First-principles data

* monoclinic ZrO$_2$ [P2$_1$/c], gallium-for-zirconium substitution neighboring a niobium-for-zirconium substitution (GaZr–NbZr), charge -1, spin 1/2, about C1 symmetry, nucleus: Zr with 7 O at 2.06 to 2.27 Å, 3.43 Å from the atom with the most spin: DD-PBE0 on HSE06 geometries (remark: hardly checked against measurements for such a metal; the isotropic part lacks core polarization) Zr-91 spin-dipolar hyperfine constant A$_{dip}$ (A∥ = A$_{iso}$ + 2A_dip) 0.60 MHz
* ZrHfO$_4$ [Pc], aluminum-for-zirconium substitution neighboring a hydrogen interstitial defect (Al$_{\mathrm{Zr}}$–H$_{\mathrm{i}}$), polar orthorhombic phase, Hf and Zr in alternate (001) planes, charge -1, spin 1/2, about C1 symmetry, nucleus: Zr with 7 O at 2.09 to 2.48 Å, with the most spin: PBEsol on HSE06 geometries (remark: hardly checked against measurements for such a metal; this charge is never the stable one; the orbital term is left out, and may be large; the isotropic part lacks core polarization) Zr-91 spin-dipolar hyperfine constant A$_{dip}$ (A∥ = A$_{iso}$ + 2A_dip) -11.4 MHz